HSE06 on r2SCAN+rVV10 geometries run on C-substituted o-ZrO2 (Pca2₁, polar) with C on 3.12% of anion sites and compensating vacancies on 3.12% of O sites, stress-free, Zr32C2O60 cell (remark: not checked against measurements) finished: calculated band-gap energy (counting any defect levels) = 3.26 eV
TASK on r2SCAN geometries run on heavily Zn-doped GaAlAs2 (P-4m2) with 3.12% substitution on the Al sublattice (3.4×10²⁰ cm⁻³), ordered alloy, periodic array of neutral dopants, at the undoped r2SCAN lattice, no spin-orbit coupling (remark: the same calculation in HSE06 missed its lab check) finished: calculated ΔEg (undoped host, same hole density, jellium background) = 0.007 eV, m*_opt (undoped host + jellium, same hole concentration) = 0.465 m₀, unscreened plasma energy of the undoped host at the same hole concentration with a jellium background = 1.01 eV
r2SCAN ΔSCF run on cuprite (red copper oxide), defect pair of a Na-for-Cu substitution and a Zn-for-Cu substitution, charge -1, atom: O with 3 Cu at 1.84 to 1.91 Å, 1 Zn at 2.05 Å and 1 Na at 2.48 Å, 2.1 Å from the defect (remark: such values missed their lab check) finished: initial-state contribution to the O 1s core-level shift relative to the perfect crystal = -0.78 eV
r2SCAN+rVV10 on rev-vdW-DF2 geometries run on pristine (0001) facet of Re, ordered monolayer of the phosphonic acid C4H11O3P (R-PO(OH)2 → RPO3H* + ½ H2, R = butyl), 3.81 molecules per nm², 1 per cell (remark: this kind of calculation missed its lab check; such changes were mostly too negative) finished: work function change upon coating = -2.56 eV
PBE0-D3(BJ)/SMD//B3LYP-D4 run on the aqueous cleavage of the Ta-O bond of TaO(OH)2-OTaO(OH)2 (a cluster model of Ta2O5) by H2PO4⁻, 3 further explicit waters, etchant at 1 mol/L, a path on which the metal first binds the new group (remark: this method missed its lab check; the metal has fewer neighbors than in many solids, so may react far more easily than its film; the metal may hold too few waters; ωB97M-V's barriers on metals are below measured ones; forms with a further bridge, which can be much lower, were left out) finished: Gibbs free energy of activation ΔG‡ at 25 °C for the greatest climb from the reactants or any previously reached minimum (whether or not on the path) = 54.8 kJ/mol, log10 of the pseudo-first-order Eyring rate constant per bond in s⁻¹ at 25 °C and 1 mol/L etchant = 3.2
rev-vdW-DF2 run on a 6-atom Re cluster on bare AlN(10-10), lowest form found, unreacted with the surface (remark: the same calculation in r2SCAN+rVV10 missed its lab check; a larger cell may hold a lower, longer shape; the flat form isn't level) finished: energy per atom to break the cluster up completely into isolated adatoms on the surface = 2.88 eV, adatom detachment energy (one atom, final state an isolated adatom) = 4.44 eV, formation energy per atom with respect to bulk metal = 2.31 eV, Eb = (E_slab + n E_atom − E_cluster/slab)/n = 5.78 eV, energy to split into supported clusters of 4 and 2 atoms = 4.04 eV, energy to split into supported clusters of 3 and 3 atoms = 4.93 eV
PBEsol on HSE06 geometries run on monoclinic hafnium(IV) oxide in P2_1/c, defect pair of a N-for-O substitution and an Y-for-Hf substitution, charge +3, spin 1/2, on the O site with 3 Hf at a mean 2.08 Å, about C1 symmetry, nucleus: Y with 6 O at 2.11 to 2.30 Å and 1 N at 2.95 Å, part of the defect, 2.95 Å from the atom with the most spin finished: Voronoi spin population of the atom = 0.000 electrons
LAK with a full core hole on r2SCAN geometries run on amorphous 1:1:2 indium-gallium-zinc oxide, O atom (neighbours Ga at 1.83 Å (which has 4 O), Zn at 1.89 Å (3 O), In at 2.11 Å (5 O); 3.67 Å from the defect) at an O vacancy (charge +2; the missing O was bonded to 1 In and 2 Zn; nearest metals Zn at 2.0 Å, Zn at 2.4 Å, In at 2.7 Å, Ga at 3.1 Å and Ga at 3.5 Å) (remark: such values missed their lab check; a learned potential made the glass) finished: O K-edge XAS onset shift vs. the same atom in the defect-free structure = -0.26 eV, O K-edge absorption centroid shift relative to the same atom without the defect = 0.52 eV
HSE06 on r2SCAN geometries run on SiGe (F-43m) with Cd on 6.25% of the Si sites (1.5×10²¹ cm⁻³), ordered alloy, periodic array of neutral dopants, at the undoped r2SCAN lattice, no spin-orbit coupling (remark: not checked against measurements) finished: E_VBM − EF of the pure host at equal hole concentration with a homogeneous compensating background charge = 0.686 eV
harmonic transition-state theory on optB88-vdW//rev-vdW-DF2 run on dissociation step H2(a) → 2 H(a) over Ir(111) with an adlayer of 2.9 PF3 per nm², 1.03 nm² cell (remark: the same calculation in rev-vdW-DF2 missed its lab check on clean surfaces' barriers; a stray imaginary mode, so a lower structure may lie near; the saddle is mainly another motion than the bond's breaking) finished: lg(k_fwd/s⁻¹) at 200 °C = 10.4, lg(k_fwd/s⁻¹) at 300 °C = 10.7, lg(k_fwd/s⁻¹) at 400 °C = 10.9, log₁₀(k_−1/s⁻¹), reverse step, per site with θ = 1 for each reacting adsorbate, T = 300 °C = 6.6, base-10 logarithm of the reaction probability per incident gas molecule at 300 °C, if not blocked by the layer = -0.6
HISS run on bixbyite In2O3 in Ia-3, Hf on In's site next to a vacancy of O, on the In site with 6 O neighbours at a mean 2.19 Å, net spin 1 μB at charge +2 and 0 μB at charge +1 (remark: the pair isn't bound at some charges; such values missed their lab check) finished: Franck–Condon relaxation energy in charge state +2 after a vertical transition from charge state +1 = 0.99 eV, Huang–Rhys S of the final charge state +2 after a vertical transition at the geometry of charge state +1 = 44, accepting-mode phonon energy ħΩ for charge state +2, along the +2/+1 configuration coordinate = 19 meV, accepting-mode phonon energy ħΩ for charge state +1, along the +2/+1 configuration coordinate = 19 meV
HSE06 run on B-Nb2O5 in C2/c, interstitial Ni (remark: a lower state may be missing; a charge may not be stable; this method missed its lab check on levels) finished: ZPL position for electron capture by a center of charge +3 = 3.04 eV, dFC (electron capture, initial charge state +3) = 1.21 eV, average vibrational quantum for electron capture by a centre of charge +3 = 77 meV, lower limit of the Huang-Rhys parameter for electron capture at q = +3 = 15.8, configuration-coordinate crossing-point barrier for electron capture by the +3 charge state = 0.68 eV, vertical emission energy for radiative electron capture by the +3 state = 1.82 eV
optB88-vdW//rev-vdW-DF2 run on CH3OH* dissociation to CH3* + OH* on Mo(110) with 2.3 acac/nm² preadsorbed, 1.75 nm² cell, acac: acetylacetonate (remark: the same calculation in rev-vdW-DF2 missed its lab check on clean surfaces' barriers; the layer has a lower arrangement that the search missed; the barrier may be too low, as DFT didn't follow the whole path) finished: activation energy (Ea) relative to the adsorbed reactant state = 1.14 eV, TS energy vs. gas-phase reactant = 0.33 eV
ωB97M-V//r2SCAN+rVV10 run on clean GaP(110), neutral As atom on P's site, 1.25 nm² cell (remark: r2SCAN+rVV10 missed its lab check) finished: E_seg (layer 6 → top layer), negative if favorable = -0.24 eV, ΔE_seg from layer 6 to layer 2, negative when the atom prefers layer 2 = -0.01 eV, E(layer 3) − E(layer 6) = -0.04 eV, segregation energy from the sixth to the fourth atomic layer, negative if favourable = 0.00 eV
r2SCAN+rVV10 run on a-GeSe, reaction Ge-Se + H2 → Ge-H + H-Se of one molecule with one Ge-Se bond, at one 2.38 Å bond picked as typical, with the attacked Ge bonded to 2 Se and 2 Ge, and the leaving Se to 2 Ge at an angle of 105° to the bond (remark: this method missed its lab check on reaction energies; a learned potential made the glass) finished: ΔE_rxn (vs. free molecule + empty glass, negative = favourable) = 1.30 eV
HSE06-D3(BJ)//r2SCAN+rVV10 run on amorphous SiO2 with 4.1 OH per nm², reaction O-H* + SiH3(NiPr2) → O-SiH2(NiPr2)* + H2 (first ligand exchange), 1.45 nm² cell (remark: r2SCAN+rVV10 missed its lab check on barriers; includes a rearrangement after desorption; one patch of a glass that a learned potential made) finished: overall activation energy (maximum energy increase from any state to any later state, including desorption) = 1.65 eV
ωB97M-V/SMD//B3LYP-D4 run on oxidation of the Ge-Sn bond in the GeSn cluster model Ge(OH)3-SnH3 by aqueous peracetic acid, 3 further explicit waters, etchant at 1 mol/L, multistep oxidation (remark: this method missed its lab check) finished: Gibbs free energy of the intermediate (adduct) relative to the separated reactants at 25 °C = 32.9 kJ/mol, Gibbs energy of the second transition state relative to the separated reactants, Sn-O forms, Ge-Sn breaks, O-O breaks and 2 H transfers, 25 °C = 97.0 kJ/mol
PBE0-D3(BJ)//ωB97X-D3(BJ) run on gas-phase protolysis Pt(CH3)2CpF + HF → Pt(CH3)CpF2 + CH4 (remark: the same calculation in ωB97M-V missed its lab check on activation energies; part of the path wasn't followed, so the barrier may be higher) finished: enthalpy of the singlet transition state relative to the separated reactants at 298 K = 140.9 kJ/mol
RPBE on rescaled rev-vdW-DF2 geometries run on chlorine atom adsorbed on the (10-10) surface of ruthenium, 1.4 Cl atoms/nm², most stable site (remark: the same calculation in rev-vdW-DF2 missed its lab check on pure metals) finished: binding energy of Cl with respect to gaseous HCl less half a H2 molecule, negative if exothermic = -1.26 eV
PBE0-D3(BJ)//ωB97X-D3(BJ) run on the gas-phase dissociative electron attachment e⁻ + Cr(CO)4(PH3) → Cr(CO)3(PH3)⁻ + CO (remark: not checked against measurements; the double hybrid and the other functionals disagree) finished: 0 K thermochemical threshold energy = 0.51 eV
HSE06 on r2SCAN geometries run on amorphous In-Zn mixed oxide with a molar In-to-Zn ratio of 5:1, In atom (bonded to 5 O; to 6 O without the defect; 2.55 Å from the defect) at an O vacancy holding one H (charge +1; as H on metal; the missing O was bonded to 2 In and 1 Zn; nearest metals Zn at 1.9 Å, In at 2.2 Å, In at 2.6 Å, Zn at 2.7 Å and In at 3.3 Å) (remark: such values missed their lab check, which had only other elements; a learned potential made the glass; includes a lasting rearrangement of the glass) finished: ¹¹⁵In nuclear quadrupole coupling constant (C_Q) = -249 MHz
LAK with a full core hole on r2SCAN geometries run on amorphous Ga-Zn mixed oxide with a molar Ga-to-Zn ratio of 1:5, O atom (neighbours Ga at 1.83 Å (which has 4 O), Zn at 1.96 Å (4 O), Zn at 1.99 Å (4 O), Zn at 2.44 Å (5 O)), defect-free, quenched sample 7, 1 eV broadening, energy scale calibrated to ZnO's measured peak (remark: such values missed their lab check; a learned potential made the glass) finished: oxygen K-edge photoabsorption onset (defined by σ reaching 0.25 Mb) = 531.91 eV, O K-edge XAS intensity-weighted average energy (IWAE, 528–548 eV) = 538.54 eV, O K-edge XANES peak energy (peak 1 of 3) = 534.5 eV, absorption peak position E_peak at the O K edge (peak 2 of 3) = 538.7 eV, O K-edge XANES peak position (peak 3 of 3) = 541.5 eV
r2SCAN run on amorphous Ga-Zn mixed oxide with a molar Ga-to-Zn ratio of 2:1, O atom (bonded to 2 Ga and 1 Zn; 3.18 Å from the defect) at an O vacancy (charge +2; the missing O was bonded to 2 Ga and 1 Zn; nearest metals Ga at 2.3 Å, Zn at 2.3 Å, Ga at 2.4 Å, Ga at 3.1 Å and Ga at 3.4 Å) (remark: such values missed their lab check; a learned potential made the glass) finished: electric quadrupole coupling constant C_Q of the O-17 nucleus = 5.26 MHz, electric field gradient asymmetry parameter = 0.11
ωB97X-D3(BJ) run on transition state of the gas-phase protolysis Rh(MeCp)(chd) + CH3CH2OH → Rh(CH3CH2O)(chd) + MeCpH, singlet path; MeCpH: 1-methylcyclopentadiene, chd: 1,3-cyclohexadiene finished: r_H–C (forming bond) = 1.31 Å, Mayer bond index for the forming H-C bond = 0.57
r2SCAN run on elemental rhodium (Rh) in Fm-3m, (111) cleavage through a layer of substitutional Cr on Rh sites, 4.0 Cr per nm² or 1 per 4 primitive cells of the plane, neutral cell, cut between atomic planes 2.19 Å apart, with Cr on the relaxed surface after cleaving (remark: r2SCAN probably overstates the clean faces' magnetism) finished: E_vac − EF (of the face with Cr) = 4.92 eV
harmonic transition-state theory on RPBE//rev-vdW-DF2 run on the reaction Co(tmeda)Cl2* → CoCl2* + tmeda* on Si-terminated CoSi2(111) precovered with 5.4 CH3 per nm², 1.49 nm² cell, tmeda: tetramethylethylenediamine (remark: the surface itself rearranges; any barrier to entering the layer is left out; DFT didn't follow the whole path; may be too fast, as any rise to the separated fragments isn't counted) finished: base-10 logarithm of the reaction probability per incident gas molecule at 300 °C, if not blocked by the layer = -17.6
HSE06 ΔSCF on r2SCAN geometries run on amorphous 1:3:2 indium-gallium-zinc oxide, Ga atom (neighbours O at 1.81, 1.82 and 1.86 Å; H at 1.67 Å; nearest metal Zn at 2.85 Å; 1.67 Å from the defect) at an O vacancy holding one H (charge +1; as H on metal; the missing O was bonded to 2 Ga and 1 Zn; nearest metals Ga at 1.8 Å, Ga at 1.9 Å, Zn at 2.2 Å, Ga at 2.9 Å and Zn at 3.4 Å) (remark: not checked against measurements; a learned potential made the glass; without the cell's charged background, about 0.2 eV higher per unit of positive charge) finished: Ga 2p core-level shift (CLS) from the mean Ga binding energy in the pristine film = 0.65 eV
HSE06 run on C in Fd-3m, Si on C's site next to a vacancy of C, charge -1, spin 1/2, about C2h symmetry, nucleus: C with 4 C at 1.52 to 1.56 Å, 1.52 Å from the atom with the most spin, mean of 4 alike finished: isotropic ¹³C hyperfine coupling constant = -5.18 MHz, axial component b of the carbon-13 hyperfine tensor (A∥ = a + 2b) = 1.95 MHz, Voronoi spin population of the atom = 0.008 electrons, local s-channel spin population (PAW-sphere projection) = -0.001 electrons, integrated p spin density inside the atomic PAW sphere = 0.005 electrons
ωB97M-V/C-PCM//B3LYP-D4 run on aqueous oxidation of the Si-H bond of SiH(CH3)2-H (a cluster model of hydrogen-rich SiC or SiCO) by HO2⁻, 3 further explicit waters, etchant at 1 mol/L, one-step oxidation (remark: this method missed its lab check) finished: overall free-energy barrier ΔG‡ (25 °C, largest climb from the reactants or any earlier minimum) = 84.0 kJ/mol, log10 of the pseudo-first-order Eyring rate constant per bond in s⁻¹ at 25 °C and 1 mol/L etchant = -1.9
r2SCAN+rVV10 run on Pca2_1 Hf0.5Zr0.5O2:Sr with 3.12% Sr on the cation sublattice and 1.56% compensating plus 1.56% uncompensated V_O on the O sublattice, stress-free, one quasi-random Zr16Hf15SrO62 cell, uniform polarization reversal with the polar and spacer layers swapping roles (remark: this method missed its lab check; real films switch at far lower fields) finished: ideal coercive field from the steepest point of the switching energy profile, forward = 10.0 MV/cm, intrinsic coercive field from the maximum slope of the switching path, backward = 8.4 MV/cm
r2SCAN run on amorphous 2:1:3 indium-gallium-zinc oxide, O atom (bonded to 2 In and 2 Zn; 3.22 Å from the defect) at an O vacancy (charge +2; the missing O was bonded to 3 In and 1 Zn; nearest metals In at 2.3 Å, In at 2.3 Å, In at 2.4 Å, Zn at 2.8 Å and Zn at 3.3 Å) (remark: not checked against measurements; a learned potential made the glass; without the cell's charged background, about 0.2 eV higher per unit of positive charge; with the core hole its sign may differ) finished: initial-state ΔBE(O 1s) vs. the O mean in the defect-free film = 0.50 eV, initial-state O 1s core-level shift (CLS) from the same atom's binding energy in the pristine structure = 0.31 eV
r2SCAN-D4//ωB97X-D3(BJ) run on gas-phase silyl group transfer between MoO2I2 and SiH2Cl2 producing MoO2(SiHCl2)I and HI (remark: not checked against measurements) finished: enthalpy of the singlet transition state relative to the separated reactants at 298 K = 154.5 kJ/mol